Calculated properties

| Compound | Space group | Case | Theory | Remark | Density of states within about 0.2 eV of the Fermi level [states/eV per atom] |
|---|---|---|---|---|---|
| Ti2Sn3Se10 | C2/m | sheet, 2 layers | LDA | doubtful: the cells may differ in a second way, such as a distortion that only some of them made, so their differences needn't come from the stated change | 0.279 |